DFT results

r2SCAN run on rhombohedral lanthanum aluminum oxide (R-3c, rhombohedral), substitutional Be on the La site (Be_La) finished: nearest-neighbour Be–O distance, charge state +1 = 1.66 Å, Δr(Be) from the lattice site, q = +1 = 1.20 Å, nearest-neighbour Be–O distance, charge state 0 = 1.56 Å, Δr(Be) from the lattice site, q = 0 = 1.38 Å, nearest-neighbour Be–O distance, charge state -1 = 1.57 Å, Δr(Be) from the lattice site, q = -1 = 1.35 Å